Calculated properties

Crystal	Symmetry	System	Theory	Remark	Result
LiCs3BrICl2	P4/mmm	-	PBEsol	-	heat of formation -1.7 eV atom⁻¹
Sr2SCl2	Ibam, #72	-	LDA	doubtful: it includes the strain energy of another functional's geometry	heat of formation -2.3 eV atom⁻¹
ReMoS2Te2	P3m1, #156	-	PBE+D3(BJ)	-	near-Fermi-level density of states (DOS, window half-width ≈ 0.2 eV) 0.425 states/eV per atom
SiGe	R3m	+2.4% biaxial strain in the (0001) plane	PBE	-	energy difference ΔE with respect to the unstrained lattice 13.59 meV per atom; average in-plane normal stress (+ tensile, − compressive) 3.932 GPa
Ag2Se	Fm-3m, #225	(001) in-plane biaxial strain of -2.4%	PBEsol	-	energy difference ΔE with respect to the unstrained lattice 1.166 meV per atom; average in-plane normal stress (+ tensile, − compressive) -0.371 GPa
ordered ZrTa1.5Nb0.5N3	P-6m2, #187	-	SevenNet-l3i5 (machine-learned potential)	without LO-TO splitting	top zone-centre optical mode 707 cm^-1
IrRhCo2	R-3m	-	PBE	-	unit-cell edge length a 2.655 angstrom; cell length c 25.28 angstrom; D_calc 13.33 g/cm³; average distance from each atom to its closest neighbor 2.604 angstrom
CoNiC2O6	R-3	-	PET-OMat-S (machine-learned potential)	-	lowest zone-center optical phonon frequency (negative if imaginary) 197.0 cm^-1
NaCl-type ScC	-	-	LDA	-	volume 12 A^3/atom
BAlAsN	P3m1, #156	-	r2SCAN	-	theoretical band gap Eg 0.8 eV
ordered Mg0.75Zn0.25O	Pm-3m, #221	(001) in-plane biaxial strain of +2%	PBE	without LO-TO splitting	top zone-centre optical mode 525 cm^-1
ErFe4As12	Im-3, #204	-	PBE	-	volume 17 A^3/atom
PdCoB	Fmmm	-	PBE	-	D_calc 9.272 g/cm³; average distance from each atom to its closest neighbor 2.245 angstrom; unit-cell edge length a 4.636 angstrom; unit-cell edge length b 7.314 angstrom; cell length c 7.444 angstrom; average nearest-neighbor distance at the 15-coordinate Pd site 2.628 angstrom
Ti2TaWN4	P3m1	+1.5% biaxial strain in the (0001) plane	MACE-MPA-0 (machine-learned potential)	-	energy difference ΔE with respect to the unstrained lattice 9.348 meV per atom; average in-plane normal stress (+ tensile, − compressive) 9.621 GPa
Y2SiWO8	I-4	+1.5% uniaxial strain along [001], other dimensions held	HSE06@PBE	-	theoretical lowest direct band-gap energy E_dir 4.847 eV
B2 IrAl	-	at p = 4 GPa	PBE	-	volume 13 A^3/atom
TaTeSe	-	2D form, +2.4% in-plane uniaxial strain perpendicular to the shortest lattice vector, other dimensions fixed	PBEsol	-	near-Fermi-level density of states (DOS, window half-width ≈ 0.2 eV) 0.882 states/eV per atom; energy difference ΔE with respect to the unstrained lattice 5.296 meV per atom; uniaxial stress as force per unit width (positive for tension) 2.206 N/m
In2GaAlS6	P-6m2	-	PBEsol	-	theoretical lowest direct band-gap energy E_dir 0.381 eV
HfMoS4	-	2D form	optB86b-vdW	-	near-Fermi-level density of states (DOS, window half-width ≈ 0.2 eV) 0.619 states/eV per atom
SnGe2S3	P4/mmm, #123	-	LDA	-	volume 21 A^3/atom
NbTi3Si4	Pm	-	PET-OMAD-S (machine-learned potential)	without LO-TO splitting	top zone-centre optical mode 453 cm^-1
InAlO3	R3c, #161	-	PBE	-	C33 242.3 GPa; C44 83.52 GPa
RbPb2PBr2	P-6m2, #187	(0001) in-plane biaxial strain of -1%	r2SCAN	-	lowest zone-center optical phonon frequency (negative if imaginary) 37.04 cm^-1
HfW2Si6	C222, #21	-	LAK	doubtful: the average over energy may be far from the value at the Fermi level itself, and can even change the other way	near-Fermi-level density of states (DOS, window half-width ≈ 0.2 eV) 0.208 states/eV per atom